DFT results

| formula | space group | theory | result |
|---|---|---|---|
| Ba3Ga2N4 | Pnna | r²SCAN | first-order pressure coefficient of the electronic gap 40.7 meV/GPa; calculated slope of E_g versus the natural logarithm of volume -3.22 eV; calculated slope of the minimum direct gap vs. ln(V/V_0) -3.87 eV; B 79.2 GPa |
| monoclinic Eu5O4(SeO3)2Br3 | No. 12 | r²SCAN | average Bader volume of Eu 15.6 Å³; average Bader volume of Se 15.1 Å³; average Bader volume of Br 35.8 Å³; average Bader volume of O 13.6 Å³ |
| CdAmTiSbO7 | Imma | r2SCAN shifted to the HSE06 gap | calculated energy difference ΔE (absorption onset minus band gap) 0.19 eV; energy at which direct absorption first reaches 10 per micrometre 2.78 eV; linear absorption coefficient (direct transitions, 589 nm) 0.00 per μm; limiting efficiency of a 0.5-micrometre-thick solar cell based on the direct absorption spectrum 5.9 % |
| PdGeTe4 | P2/m | r2SCAN+rVV10 | rigidity modulus 27.7 GPa; Young modulus 72.7 GPa; Poisson coefficient 0.31; density 7.47 g/cm³; B 64.8 GPa; universal elastic anisotropy index 1.3 |